## Ta2ZrMoP4 (No. 156)
HSE06 results
enthalpy of formation: -1.06 eV per atom

## Ag2LiSb (P63/mmc)
vdW-DF-cx results
enthalpy of formation: -0.10 eV per atom

## CaZn3W4O16 (P2)
LDA results
remark: doubtful: it includes the strain energy of another functional's geometry
enthalpy of formation: -2.43 eV per atom

## In2SbTe (No. 123)
PBEsol results
enthalpy of formation: -0.16 eV per atom

## V3Ni2 (No. 139)
PBEsol results
enthalpy of formation: -0.17 eV per atom

## HfNbSi (No. 46)
PBEsol results
enthalpy of formation: -0.72 eV per atom

## Ga2AlAs3 (Cmc21)
PBEsol+D3 results
remark: doubtful: it includes the strain energy of another functional's geometry
enthalpy of formation: -0.36 eV per atom

## ordered Nb2Te0.25Se0.75 (No. 107)
rVV10 results
enthalpy of formation: -0.42 eV per atom

## ordered Cd0.8Mg0.2Te (No. 160)
PET-MAD-S 1.6+D3(BJ) (machine-learned potential) results
enthalpy of formation: -0.65 eV per atom

## In7As2P5 (No. 160)
PBEsol results
enthalpy of formation: -0.20 eV per atom

## Ba4Li3AgSb4 (No. 44)
PET-OMat-S+D3(BJ) (machine-learned potential) results
enthalpy of formation: -0.90 eV per atom

## TiFeO3 (No. 38)
LAK results
remark: doubtful: it includes the strain energy of another functional's geometry
enthalpy of formation: -2.59 eV per atom
measured: TiFeO3 (ilmenite, R-3): formation enthalpy = -1232 kJ/mol, or -2.5538 eV/atom (298 K)